Calculated properties

adsorbed oxygen on the (111) face of platinum held at a strain of +2% and exposed to 1000 L of O₂ at T = 250 K by kinetic Monte Carlo on r2SCAN (VASP) => θO 0.24 ML